We ran revTPSS on NbWMo2 in P2/m (+2% biaxial strain in the (001) plane) and found that its cell volume per atom is 16.4 Å³/atom.

We ran r²SCAN on W3Ge2Si4 in No. 8 (+2.25% biaxial strain parallel to (100)) and found that its calculated E_gap is 0.00 eV.

We ran PBE+U on Cs2Ag2CrO4 in C2/m and found that its a-axis lattice constant is 11.32 angstrom, its lattice constant b is 5.773 angstrom, its c-axis length is 10.99 angstrom and its conventional unit-cell parameter β is 97.20 °.

We ran r²SCAN on ordered ZnS0.5Se0.5 in No. 115 (+1.5% biaxial strain parallel to (001)) and found that its calculated minimum direct band gap is 2.120 eV.

When Ru2HfSrGe2 in No. 31 (+2% axial strain in the [010] direction) is calculated with PBE, the a-axis lattice constant is 4.414 angstrom, the lattice constant b is 7.553 angstrom, the c-axis length is 7.105 angstrom, the crystallographic density Dx is 8.601 g cm⁻³, the average nearest-neighbour interatomic distance is 2.621 angstrom and the minimum first-shell coordination distance d_min of Ru is 2.496 angstrom.

When CuPt-ordered GaAs0.5Sb0.5 (-1% axial strain in the [1-100] direction) is calculated with MACE-MPA-0 (machine-learned potential), the total energy per atom referenced to zero strain is 0.575 meV atom⁻¹ and the uniaxial stress (tension positive) is -0.687 GPa.

When TaRuO4 in No. 65 (at a pressure of 15 GPa) is calculated with PBE, the DOS within ~0.2 eV of EF is 0.537 states/eV per atom.

When WS2 in No. 194 (+1.5% biaxial strain parallel to (0001)) is calculated with PBE, the calculated E_gap is 0.87 eV. In experiments on unstrained WS2 (layer-type, P63/mmc), the band gap is 1.35 eV.

We ran PBE on ordered PbHf0.5Ti0.5O3 in No. 99 and found that its cell volume per atom is 13.9 Å³/atom.

We ran PBE on Sn4Ni6PrSi2 in No. 191 (remark: 4f levels left out) and found that its calculated band gap on the k-point mesh, which may exceed the true gap (0 if below 0.1 eV) is 0.00 eV.

We ran PBE on LiZr2NiIn in Cmmm and found that its cell volume per atom is 18.5 Å³/atom.

When Al5CuNi3Co in No. 99 is calculated with PBEsol, the magnetic moment is 0.03 μB per atom.

We ran LDA on Ga2PAs in P3m1 and found that its electron effective mass is 0.17 m₀.

When Zn3Zr in No. 221 (at the lattice parameters of TiZn3) is calculated with PBEsol, the bulk elastic modulus is 176 GPa.

We ran PBE on ordered Hf0.4Ti0.6C in No. 166 (-0.5% biaxial strain parallel to (0001)) and found that its cell volume per atom is 11.1 Å³/atom.

We ran r²SCAN on Zn2SnO4 in Pbam (-0.5% biaxial strain in the (001) plane) and found that its distance from oxygen to the furthest atom in its first coordination sphere is 2.133 angstrom and its out-of-plane strain normal to (001) is 0.410 %.